Calculated properties

the Al2B2N3As (010) surface (Cm) (d_slab = 6.6 Å) was studied in BLYP (remark: doubtful: it includes the strain energy of another functional's geometry), where its specific surface energy equals 0.64 J/m². the RhPt8Pd2 (100) surface (C2/m) (d_slab = 6.8 Å) was studied in PBEsol, where its specific surface energy equals 2.14 J/m². Within r2SCAN, the (101) surface of MgY3Ir2 (P4/mmm) (9.9 Å film) is found to have a specific surface energy of 1.53 J/m². Within r2SCAN, the La3AuAl3Si2 (10-10) surface (P-62m) (d_slab = 12.5 Å) is found to have a specific surface energy of 0.90 J/m². Within MS0, the CsAsH (010) surface (C2/m) (d_slab = 14.1 Å) (remark: doubtful: it includes the strain energy of another functional's geometry) is found to have a specific surface energy of 0.37 J/m². the Zr6In2N (111) surface (Fm-3m) (d_slab = 20.6 Å) was studied in LDA (remark: doubtful: it includes the strain energy of another functional's geometry), where its specific surface energy equals 1.83 J/m². the In6Sn (11-20) surface (R-3) (d_slab = 14.0 Å) was studied in r2SCAN (remark: doubtful: it includes the strain energy of another functional's geometry), where its specific surface energy equals 0.21 J/m². Within HSE06, the WCo2Al (110) surface (P4/mmm) (d_slab = 5.7 Å) (remark: doubtful: it includes the strain energy of another functional's geometry) is found to have a specific surface energy of 3.26 J/m². the Mg4IrCu (101) surface (P4/mmm) (d_slab = 9.1 Å) was studied in r2SCAN, where its specific surface energy equals 1.33 J/m². the Ir2InGa (110) surface (P4/mmm) (d_slab = 10.5 Å) was studied in PBEsol, where its specific surface energy equals 1.70 J/m². the YbNi2P2 (100) surface (I4/mmm) (d_slab = 11.5 Å) was studied in HSE06 (remark: doubtful: it includes the strain energy of another functional's geometry), where its specific surface energy equals 1.36 J/m². the FeCoPtNi (11-20) surface (R3m) (d_slab = 7.8 Å) was studied in PBEsol, where its specific surface energy equals 2.32 J/m². Within PBEsol, the SrPt2SnAs (010) surface (P21/m) (d_slab = 8.9 Å) is found to have a specific surface energy of 0.79 J/m². Within r2SCAN+SOC, the Mg4PtPdGe2 (11-20) surface (P-6m2) (d_slab = 6.6 Å) (remark: doubtful: it includes the strain energy of another functional's geometry) is found to have a specific surface energy of 1.00 J/m². the Ti2Bi (100) surface (I4/mmm) (d_slab = 8.1 Å) was studied in LDA (remark: doubtful: it includes the strain energy of another functional's geometry), where its specific surface energy equals 1.51 J/m². Within PBEsol, the Cs2CdAsH (100) surface (P21/m) (d_slab = 7.2 Å) is found to have a specific surface energy of 0.09 J/m². the HfTi4C5 (110) surface (I4/mmm) (d_slab = 4.4 Å) was studied in r2SCAN, where its specific surface energy equals 1.84 J/m². the V2ZnN (10-10) surface (P63/mmc) (d_slab = 7.4 Å) was studied in BEEF-vdW (remark: doubtful: it includes the strain energy of another functional's geometry), where its specific surface energy equals 2.38 J/m². the BaFe2Si2 (101) surface (I4/mmm) (d_slab = 15.2 Å) was studied in PBEsol, where its specific surface energy equals 1.39 J/m². Within r2SCAN+SOC, the Rh4PtGa5 (110) surface (P4/mmm) (d_slab = 4.1 Å) (remark: doubtful: it includes the strain energy of another functional's geometry) is found to have a specific surface energy of 1.53 J/m². the Ti4VGa5 (110) surface (P4/mmm) (d_slab = 7.7 Å) was studied in HSE06 (remark: doubtful: it includes the strain energy of another functional's geometry), where its specific surface energy equals 1.71 J/m². Within PBEsol, the (100) surface of PdPb2 (I4/mcm) (6.9 Å film) is found to have a specific surface energy of 0.58 J/m². Within SevenNet-l3i5+D3(BJ) (machine-learned potential), the InGaAl2O6 (001) surface (C2/c) (d_slab = 10.4 Å) is found to have a specific surface energy of 1.18 J/m². the MgZnTe2 (010) surface (Pna21) (d_slab = 17.7 Å) was studied in HISS (remark: doubtful: it includes the strain energy of another functional's geometry), where its specific surface energy equals 0.30 J/m². The (11-20) surface of AuAgCuIn (P3m1) (7.5 Å film) was studied in SevenNet-0 (machine-learned potential), where its specific surface energy equals 0.46 J/m². Within r2SCAN, the (11-20) surface of CdZn3S2Te2 (P3m1) (8.3 Å film) is found to have a specific surface energy of 0.28 J/m². Within sX-LDA, the (11-20) surface of CsHSe (R3m) (11.2 Å film) (remark: doubtful: it includes the strain energy of another functional's geometry) is found to have a specific surface energy of 0.20 J/m². the K2Pd3Se4 (110) surface (Fmmm) (d_slab = 8.2 Å) was studied in HSE06 (remark: doubtful: it includes the strain energy of another functional's geometry), where its specific surface energy equals 0.81 J/m². Within HSE06, the CdInPSe (11-20) surface (R3m) (d_slab = 6.3 Å) is found to have a specific surface energy of 0.52 J/m². the VIr8Ni2 (100) surface (C2/m) (d_slab = 13.0 Å) was studied in PET-OMat-S (machine-learned potential), where its specific surface energy equals 2.52 J/m². the NbWMo (100) surface (C2/m) (d_slab = 7.8 Å) was studied in r2SCAN+SOC (remark: doubtful: it includes the strain energy of another functional's geometry), where its specific surface energy equals 3.33 J/m². Within WC, the LaPd4Sn2 (101) surface (I4/mcm) (d_slab = 14.6 Å) (remark: doubtful: it includes the strain energy of another functional's geometry) is found to have a specific surface energy of 1.40 J/m².